Computed values

Crystal; Symmetry; Functional; Remark; Result
TlLiGe7; No. 215; DFT (r2SCAN); -; formation energy 0.1 eV per atom
HgAuSrNaAs2; No. 51; DFT-PBEsol; -; magnetic moment 0.0 μB per atom
HfPd2CoO6; No. 2; r²SCAN+U; -; density 8.02 g/cm³
Bi2O2Se; I4/mmm; hybrid DFT (HSE06); -; computed least direct gap 2.13 eV
Cu2ZnRuO4; C2/c; DFT (r2SCAN); -; "density 6.47 g/cm³; cohesive energy 4.36 eV/atom; states at Fermi level 0.049 per eV per atom"
Mo2SrO4; No. 131; DFT (r2SCAN); -; formation energy -2.2 eV per atom
MgB2C2; No. 64; r²SCAN+rVV10; -; "shear modulus 113 GPa; Young's modulus 276 GPa"
Ni2Sr2KO6; No. 15; r²SCAN+U; -; magnetic moment 0.0 μB per atom
iron(II) molybdate; No. 12; r²SCAN+U; -; "shear modulus 54 GPa; Young's modulus 145 GPa"
Y4C2SBrCl; No. 186; DFT (r2SCAN); -; formation energy -1.6 eV per atom
FeSrN; No. 63; hybrid DFT (HSE06); -; mean altermagnetic splitting in HSE06 0.035 eV
VMg3O4; No. 166; r²SCAN+U, without spin-orbit coupling, at 300 K; -; "density-of-states mass of the electrons 0.39 mₑ; density-of-states mass of the holes 11.15 mₑ"
VNb4Ta18CrS16; No. 6; r²SCAN+rVV10; the magnetic order is undecided; magnetic moment 0.0 μB per atom
Cs4PH2I3; Fmm2; DFT (r2SCAN); -; magnetic moment 0.0 μB per atom
Co2FeRuS5; I-4; r²SCAN+rVV10; -; volume 16 Å³ per atom
Sn3Ru2Co4Hf3; No. 139; DFT (r2SCAN); -; formation energy -0.5 eV per atom